Computed values

## rhombohedral Nb₂CSe₂ in R3̄m, No. 166, +2% biaxial strain parallel to (0001)
r2SCAN+D3(BJ) results
perpendicular strain ε⊥ along the (0001) normal: -1.419 %

## rhombohedral GeSi₄C₂ in R3m, No. 160, +1.5% biaxial strain parallel to (0001)
r²SCAN results
perpendicular strain ε⊥ along the (0001) normal: -0.725 %

## rhombohedral CsICl₆ in R3̄, No. 148, -4.5% biaxial strain parallel to (0001)
HSE results
perpendicular strain ε⊥ along the (0001) normal: 2.130 %

## PbZn7O8 in P3m1, +3% biaxial strain in the (0001) plane
r²SCAN results
perpendicular strain ε⊥ along the (0001) normal: -2.801 %

## rhombohedral GeSi₁₂C in R3m, No. 160, +1.5% biaxial strain parallel to (0001)
r²SCAN results
perpendicular strain ε⊥ along the (0001) normal: -0.581 %

## hexagonal CuNb₆AsP in P6̄, No. 174, +2.4% biaxial strain parallel to (0001)
r²SCAN results
perpendicular strain ε⊥ along the (0001) normal: -2.402 %

## rhombohedral Ni₂Co₂Fe in R3m, No. 160, +1.5% biaxial strain parallel to (0001)
GGA-PBEsol results
perpendicular strain ε⊥ along the (0001) normal: -0.825 %

## 36H-SiC in P3m1, -0.75% biaxial strain in the (0001) plane
HSE results
perpendicular strain ε⊥ along the (0001) normal: 0.154 %

## trigonal PtCo₆Ge₄ in P3m1, No. 156, +1.5% biaxial strain parallel to (0001)
GGA-PBEsol results
perpendicular strain ε⊥ along the (0001) normal: -1.753 %

## hexagonal CoPd₃ in P6₃/mmc, No. 194, +1.5% biaxial strain parallel to (0001)
GGA-PBEsol results
perpendicular strain ε⊥ along the (0001) normal: -1.306 %

## trigonal SnFe₅ in P3̄m1, No. 164, -1.5% biaxial strain parallel to (0001)
GGA-PBEsol results
perpendicular strain ε⊥ along the (0001) normal: 1.259 %

## rhombohedral ZnLaGeI in R3̄m, No. 166, +1.2% biaxial strain parallel to (0001)
HSE06+D3 results
perpendicular strain ε⊥ along the (0001) normal: -0.687 %

## trigonal AgLaSeSO₈ in P3m1, No. 156, +2.4% biaxial strain parallel to (0001)
HSE results
perpendicular strain ε⊥ along the (0001) normal: -2.404 %

## rhombohedral Co₅Ir₂ in R3̄m, No. 166, +0.75% biaxial strain parallel to (0001)
GGA-PBEsol results
perpendicular strain ε⊥ along the (0001) normal: -0.418 %

## trigonal RhC₆N₆H₃ in P3̄1m, No. 162, -1.2% biaxial strain parallel to (0001)
HSE results
perpendicular strain ε⊥ along the (0001) normal: 1.416 %

## rhombohedral Al₂In₃As₂Sb₃ in R3m, No. 160, -1% biaxial strain parallel to (0001)
r²SCAN results
perpendicular strain ε⊥ along the (0001) normal: 0.559 %

## rhombohedral In₄Ga₃As₄Sb₃ in R3m, No. 160, +2% biaxial strain parallel to (0001)
r²SCAN results
perpendicular strain ε⊥ along the (0001) normal: -1.005 %

## rhombohedral Ni₂Co₄Ir in R3m, No. 160, -3% biaxial strain parallel to (0001)
r²SCAN results
perpendicular strain ε⊥ along the (0001) normal: 1.839 %

## rhombohedral TiAl₂MnO₆ in R3, No. 146, +1% biaxial strain parallel to (0001)
HSE results
remark: not the ground state
perpendicular strain ε⊥ along the (0001) normal: -0.656 %

## rhombohedral AgKCl₃ in R3̄c, No. 167, +0.8% biaxial strain parallel to (0001)
r²SCAN results
perpendicular strain ε⊥ along the (0001) normal: -0.987 %

## Cd4ZnS5 in R3m, +0.8% biaxial strain in the (0001) plane
r²SCAN results
perpendicular strain ε⊥ along the (0001) normal: -0.684 %

## hexagonal Fe₃UB₂ in P6/mmm, No. 191, +1.5% biaxial strain parallel to (0001)
r²SCAN results
perpendicular strain ε⊥ along the (0001) normal: -0.879 %

## rhombohedral TaTi₂MgO₆ in R3, No. 146, -1.6% biaxial strain parallel to (0001)
r²SCAN results
perpendicular strain ε⊥ along the (0001) normal: 1.859 %

## rhombohedral Sn₅S₂SeTe₂ in R3̄m, No. 166, -0.8% biaxial strain parallel to (0001)
r²SCAN results
perpendicular strain ε⊥ along the (0001) normal: 0.817 %

## rhombohedral VHfTi₂N₄ in R3m, No. 160, -3% biaxial strain parallel to (0001)
r²SCAN results
perpendicular strain ε⊥ along the (0001) normal: 2.370 %

## hexagonal Sc₃O in P6₃22, No. 182, +0.5% biaxial strain parallel to (0001)
r²SCAN results
perpendicular strain ε⊥ along the (0001) normal: -0.247 %

## trigonal VMoTe₄ in P3̄m1, No. 164, -2% biaxial strain parallel to (0001)
r2SCAN+rVV10 results
perpendicular strain ε⊥ along the (0001) normal: 1.054 %

## trigonal GaIn₇Te₃Se₅ in P3m1, No. 156, +1.5% biaxial strain parallel to (0001)
HSE06+D3 results
perpendicular strain ε⊥ along the (0001) normal: -1.004 %

## trigonal W₂HfO₈ in P3̄m1, No. 164, -1% biaxial strain parallel to (0001)
rev-vdW-DF2 results
perpendicular strain ε⊥ along the (0001) normal: 2.867 %

## Sc4Se3Te3 in R-3m, -0.75% biaxial strain in the (0001) plane
HSE06+D3 results
perpendicular strain ε⊥ along the (0001) normal: 0.383 %

## SrRuTeO6 in P312, -0.75% biaxial strain in the (0001) plane
HSE results
perpendicular strain ε⊥ along the (0001) normal: 0.721 %

## LuGaB2O6 in R-3, +1.5% biaxial strain in the (0001) plane
r²SCAN results
perpendicular strain ε⊥ along the (0001) normal: -1.488 %